Simulation summary

We ran r2SCAN meta-GGA on Ba3SrCu2Si4O14 (Cm) and found that its incompressibility is 94 GPa. We ran HSE06 hybrid DFT on neutral antisite bismuth on the tellurium sublattice in orthorhombic BiSbTe (Pnma) (24-atom cell, from the pure elements) (remark: doubtful: it includes the strain energy of another functional's geometry) and found that its E_form is 0.99 eV.